Simulation summary

## HgZnTe2 (space group P3m1, No. 156)
SCAN results
remark: doubtful: so small a gap may close between the k-points
calculated band gap: 0.10 eV

## SbI3, atomically thin sheet
hybrid DFT (HSE06) results
calculated band gap: 2.81 eV